Calculated properties

Q: What does GGA-PBEsol give for the GdAl2Si2(11-20) surface (space group #164) (4.2 Å thick layer)?
A: The density of states within about 0.2 eV of the Fermi level is 0.511 states/eV per atom, the spin polarisation near the Fermi level is -16.97 % and the largest spin moment on one atom is 6.961 μB.

Q: What does HSE give for Pt4Se3SO16 (space group #44)?
A: The volume is 11.9 Å³/atom.

Task: estimate the r²SCAN result for the Hf2FePtSb2(1 1 0) surface (space group #122) (4.4 Å thick layer).
Answer: calculated band gap 0.15 eV

Task: estimate the GGA-PBEsol result for SrCa2NSb (space group #123).
Answer: volume 23.8 Å³/atom

Q: What does HSE12s give for the Sc5RhAu4(1 1 0) surface (space group #123) (9.4 Å thick layer) (remark: doubtful)?
A: The density of states within about 0.2 eV of the Fermi level is 0.554 states/eV per atom.

Q: What does r²SCAN give for Mn4GaAl (space group #65)?
A: The volume is 11.3 Å³/atom.

Q: What does vdW-DF give for the In2Al3P2As3(1 0 0) surface (space group #5) (9.1 Å thick layer)?
A: The ionization energy is 4.52 eV.

Task: estimate the HSE result for the TaNb2W2Mo(0 1 0) surface (space group #38) (9.0 Å thick layer).
Answer: density of states within about 0.2 eV of the Fermi level 0.687 states/eV per atom

Q: What does r²SCAN give for a sheet of FeNb2S6?
A: The work function is 5.61 eV.

Task: estimate the r²SCAN result for neutral interstitial C in MgSc2CSb (space group #123) (calculated in a cell of 30 atoms).
Answer: density of states within about 0.4 eV of the Fermi level 0.343 states/eV per atom

Q: What does r2SCAN+SOC give for the In3Ga2Te5(1 1 0) surface (space group #139) (6.1 Å thick layer) (remark: doubtful: it includes the strain energy of another functional's geometry)?
A: The surface energy is 0.14 J/m2.

Q: What does vdW-DF2 give for the (100) surface of Zn2GaPN4 (space group I-4) (6.7 Å film) (remark: doubtful: the gap is so narrow that the bands may be crossed or inverted)?
A: The calculated smallest direct gap is 0.308 eV.